DFT results

1. initially clean Si(100)-p(2×2) with buckled dimers after adsorption of 13.5 Cl atoms per nm², 1.18 nm² surface cell: r²SCAN+rVV10 (remark: a rebuilt layer, which a real surface needn't reach; from a provisional projection) mean Cl-Si ICOHP (added Cl bonded to 1 Si) -7.16 eV, mean Cl-Si bond order ICOBI (added Cl bonded to 1 Si) 0.89